According to HSE06, C on O's site next to Ga on Si's site in alpha-quartz SiO2 in P3221 (charge -1, spin 1, about C1 symmetry, nucleus: O with 2 Si at 1.60 to 1.63 Å, 2.79 Å from the atom with the most spin) has a net p spin on the atom (in its PAW sphere) of 0.017 electrons. According to r2SCAN with spin–orbit coupling + Boltzmann transport, Ni2TaAl in Fm-3m (remark: the same calculation in r2SCAN missed its lab check; the lattice has imaginary phonons at 295 K in one or more functionals; the mean free path is too short for Boltzmann transport to be reliable) has a phonon-limited resistivity at 673 K of 146 μΩ cm. According to transition-state theory on r2SCAN+rVV10, the reaction RuO4 → RuO3* + O* at a full inhibitor layer of ethanol (bound by EtOH → C2H5O* + ½ H2; 4.7 per nm²), less one molecule per cell, on clean Cu(111) (1.48 nm² surface unit cell, gas-phase pressure of 10 Pa) (remark: not checked against measurements; an unconfirmed saddle; the inhibitors move aside, over an unknown barrier; the product can fall back, so it assumes a further step that takes 1 s; with estimated vibrations) has a log10 of the net rate per site in s⁻¹, ignoring competing reactions (150 °C) of -1.7, a log10 of the net rate per site in s⁻¹, ignoring competing reactions (250 °C) of -1.3 and a log10 of the net rate per site in s⁻¹, ignoring competing reactions (350 °C) of -0.9. According to r2SCAN+rVV10, a 5-layer stack of WS2 in AbA CaC AbA CaC AcA stacking (sites lettered from the bottom, anions in capitals) (remark: not checked against measurements) has a mean electrostatic potential at layer 5's atoms minus layer 4's (from the bottom) of -7.2 mV and an electron transfer upward from layer 4 to layer 5 of 0.10 ×10¹² cm⁻². At the PBEsol ΔSCF on r2SCAN+rVV10 geometries level, a C atom (in C2F3O; bonded to 3 F and C) of reacted CF3COOH (split into OH (on Co and Si) and C2F3O (on Co and Si)) on uncovered (111) face of CoSi2 with a terminal silicon–cobalt–silicon trilayer (at a coverage of 0.91/nm²) (remark: its lab check passed, but had no case like this; other products may be lower) shows a core-level C 1s binding energy (from the Fermi level, calibrated to one measured line) of 291.10 eV. According to r2SCAN, a Ga atom (bonded to 4 O; 3.88 Å from the defect) at an O vacancy (charge 0; the missing O was bonded to 1 In and 2 Ga; nearest metals Ga at 1.5 Å, In at 1.7 Å, Ga at 2.5 Å, Zn at 3.3 Å and In at 3.4 Å) in amorphous InGaZnO4 of low density (5.53 g/cm³) (remark: such values missed their lab check; a learned potential made the glass) has a quadrupole coupling C_Q of ⁷¹Ga of 18.4 MHz and a field-gradient asymmetry η of 0.68. At the PBEsol on rescaled r2SCAN geometries level, a free-standing [0001] nanowire (d = 0.96 nm) of MoP in P-6m2 (16 atoms per unit cell, composition Mo8P8) (remark: not checked against measurements) shows an excess energy over the bulk crystal (0 K) of 0.926 eV/atom and an excess energy per nominal surface area (0 K) of 2.51 J/m². At the HSE06 level, a dangling bond on an N atom bonded to two Si, near Si3N4/polar-Al0.25Ga0.75N interfaces (3.3 Å into the amorphous Si3N4 from interface 1, the metal face, (0001), of Al0.25Ga0.75N against Si3N4, total charge 0, reaction: N• + H2 → N-H + H) (remark: one path at one site in one model; not checked against measurements) shows an energy of the initial state relative to the neutral dangling bond alone and H2 in the gas of 0.51 eV, an energy of the transition state relative to the neutral dangling bond alone and H2 in the gas of 0.74 eV, an energy of the final state relative to the neutral dangling bond alone and H2 in the gas of -0.07 eV and a reaction energy from separated reactants to separated products of -0.26 eV. At the transition-state theory on PBEsol with r2SCAN+rVV10's prefactor level, a C adatom on Ag(111) (remark: the same calculation in r2SCAN+rVV10 missed its lab check on barriers) shows a rate per path of hopping in the easiest direction (25 °C) of 5.2e+09 s⁻¹, a rate per path of hopping in the easiest direction (100 °C) of 2.3e+10 s⁻¹, a rate per path of hopping in the easiest direction (250 °C) of 1.3e+11 s⁻¹ and a rate per path of hopping in the easiest direction (400 °C) of 3.4e+11 s⁻¹. At the PBEsol level, diffusion of carbon-site germanium via carbon vacancies in diamond (C) (path: the lowest for long-range travel, charge -2) shows a migration barrier of 7.89 eV. According to DD-PBE0 on HSE06 geometries, an oxygen divacancy in monoclinic HfO2 (charge -3, spin 1/2, on the O site with 4 Hf at a mean 2.20 Å and the O site with 4 Hf at a mean 2.20 Å, about Ci symmetry, nucleus: O with 3 Hf at 1.99 to 2.38 Å, 4.67 Å from the atom with the most spin, mean of 2 alike) has an isotropic ¹⁷O hyperfine coupling a of -4.36 MHz, an axial ¹⁷O hyperfine coupling b (A∥ = a + 2b) of -0.46 MHz, a quadrupole coupling eQVzz/h of ¹⁷O of -0.54 MHz and a net spin on the atom (in its Voronoi cell) of 0.003 electrons. At the transition-state theory on HSE06-D3(BJ)//r2SCAN+rVV10 level, the reaction N-H* + Ru(dmbd)(CO)3 → N-Ru(CO)3(dmbd·H)* (Ru(dmbd)(CO)3 = tricarbonyl(2,3-dimethylbutadiene)ruthenium) on amorphous Si3N4 with 4.3 NH2 and 4.3 NH per nm² (1.16 nm² cell, gas at 10 Pa) (remark: r2SCAN+rVV10 missed its lab check on sticking probabilities; a lower path may exist; its edge-sharing tetrahedra may be unusually reactive; one patch of a glass that a learned potential made; the product can fall back, so it assumes a further step that takes 1 s; the slab has a lower form; with estimated vibrations) shows a log10 of the net rate per site in s⁻¹, ignoring competing reactions (150 °C) of -19.9, a log10 of the net rate per site in s⁻¹, ignoring competing reactions (250 °C) of -18.7, a log10 of the net rate per site in s⁻¹, ignoring competing reactions (350 °C) of -17.9 and a log10 of the net rate per site in s⁻¹, ignoring competing reactions (450 °C) of -17.2. At the a collision-limit estimate on ωB97M(2)//PBE0-D3(BJ) level, the gas-phase reaction AsCl2(OH) → AsCl2 + OH (remark: not checked against measurements) shows a log10 of an upper bound on the high-pressure rate constant in s⁻¹ (200 °C) of -21.9, a log10 of an upper bound on the high-pressure rate constant in s⁻¹ (300 °C) of -15.0 and a log10 of an upper bound on the high-pressure rate constant in s⁻¹ (400 °C) of -10.1. At the r2SCAN level, wurtzite AlN doped with 8.33% Sc on the cation sites ((0001) film, in-plane biaxial strain +1%, a single quasi-random Al44Sc4N48 configuration, best (lowest) unconstrained path found for reversing P in 48 f.u.) (remark: not checked against measurements) shows a switching barrier of 76.8 meV per formula unit. At the HISS level, an O vacancy near the interface of amorphous Al2O3 on amorphous InGaZnO4 (6.6 Å into the amorphous InGaZnO4 from interface 2, at a site bonded to 2 Ga + 1 In + 1 Zn) (remark: one site in one model; a metastable level in HSE06; the glass itself may hold the carrier; includes a wider rearrangement of the stack; not converged with the cell's size; the same calculation in HSE06 missed its lab check) shows a transition level above valence band of amorphous InGaZnO4 (+1/0) of 2.84 eV. At the r2SCAN+rVV10 level, antipolar orthorhombic (Pbca) ZrO2 with Ce on 12.5% of the cation sites, with the dopants filling adjacent cation planes in turn, normal to the polar phase's b axis (stress-free, Zr28Ce4O64 cell) shows an effective coordination number of Ce of 6.8, a mean bond length of Ce of 2.274 Å, an effective coordination number of Zr of 6.8, a mean bond length of Zr of 2.154 Å, an effective coordination number of O of 3.4 and a mean bond length of O of 2.163 Å. At the r2SCAN+rVV10 level, polar o-ZrO2 with 3.12% of the cations replaced by Ca and 1.56% of the O sites left vacant as compensation (Zr31CaO63 SQS (one configuration), (001) film strained biaxially by +1%, collective polarization reversal with role reversal of polar and spacer layers) shows a volume per cation site (at the transition state) of 34.67 Å³ and a calculated band gap (at the transition state) of 4.18 eV. At the r2SCAN-D4//ωB97X-D3(BJ) level, the gas-phase dissociative electron attachment e⁻ + iPr-amd → (CH3)2CHNC(CH3)N⁻ + iPr (parent molecule: the neutral radical of the N,N'-diisopropylacetamidinato ligand) (remark: not checked against measurements) shows a thermochemical threshold energy at 0 K of 1.02 eV. According to r2SCAN on HSE06 geometries, indium-site gallium in bixbyite In2O3 (charge +1, spin 1/2, on the In site with 6 O at a mean 2.18 Å, about C1 symmetry, nucleus: In with 6 O at 2.12 to 2.23 Å, 2.23 Å from the atom with the most spin) has a quadrupole coupling eQVzz/h of ¹¹⁵In of -105 MHz and a net spin on the atom (in its Voronoi cell) of -0.008 electrons. According to r2SCAN on r2SCAN+rVV10 geometries, a Cl atom (bonded to Zr of the surface) of reacted Si2Cl6 (split into Cl4Si2 (on O and Zr) and 2 × Cl (on Zr)) on clean monoclinic ZrO2(-111) slab (at a coverage of 0.75/nm²) (remark: other products may be lower) has a Bader charge of Cl (ground state) of -0.72 e, a Bader charge of Cl (with the core hole, counting its charge) of 0.02 e and an adsorbate's gain of Bader electrons with the core hole (which overstates the charge transfer) of 0.21. According to r2SCAN, a single Ga interstitial in amorphous SiOₓ, x = 1.5 (in charge state +1, mean value across supercells) (remark: the glass is a bond-switching model) has a net spin moment (at the start of migration) of 0 μB, a distance from Ga to its nearest atom (at the start of migration) of 2.40 Å and a strain energy of the glass (at the start of migration) of 0.35 eV. At the rev-vdW-DF2 level, the reaction 1/2 [Ta(CH3O)5]2(g) + 5 Al(C2H5)3(g) → Ta(s) + 5 Al(C2H5)2(CH3O)(g) + 5/2 C2H4(g) + 5/2 C2H6(g) (remark: this method missed its lab check, putting depositions too far uphill) shows an electronic reaction energy of 0.66 eV, a reaction free energy with each gas at 1 bar (200 °C) of -2.72 eV, a reaction free energy with each gas at 1 bar (300 °C) of -3.40 eV and a reaction free energy with each gas at 1 bar (400 °C) of -4.06 eV. At the HSE06 level, phosphorus-site germanium in zinc-blende AlP in F-43m (charge state -1) shows an on-site force constant of Ge (in any direction) of 13.0 eV/Å². According to r2SCAN+rVV10//rev-vdW-DF2, c-[CH2CH2CH2CH2CH2CH2] adsorbed on Al3Ti(110) with Al termination (remark: the same calculation in rev-vdW-DF2 missed its lab check) has an adsorption energy (negative if bound) of -0.39 eV and a formation energy (against CH4(g) and H2(g)) of 3.96 eV.